First-principles data

1. Ga2S2Te [I4_1md], beryllium at the gallium position (BeGa), substituted fraction x = 1/16: DFT-HSE06 substitution energy 0.8 eV
2. ZnFe4Ta [F-43m]: DFT-PBEsol density of states within about 0.4 eV of the Fermi level 0.808 states/eV per atom, spin polarisation near the Fermi level -8.68 %, largest spin moment on one atom 1.571 μB
3. NiPt3Fe2 [P4/mmm]: DFT-PBEsol lowest optical phonon at the zone centre (negative if imaginary) 68.47 cm⁻¹
4. Zn2Ca3Sr [P4mm]: rev-vdW-DF2 density of states within about 0.4 eV of the Fermi level 0.854 states/eV per atom
5. AlGa5N5As [P3m1], cadmium at the gallium position (CdGa) (site 1 of 5), substituted fraction x = 1/20: DFT-PBEsol (remark: doubtful) substitution energy 1.6 eV
6. AgMgSr [P4/nmm], (100) surface, 6.8 Å slab: DFT-r2SCAN surface energy 0.7 J/m2
7. FeRu2HfC [P2/m]: r2SCAN+SOC density of states within about 0.4 eV of the Fermi level 0.430 states/eV per atom
8. RhIr3Ca2 [R-3m]: DFT-PBEsol formation energy -0.4 eV/atom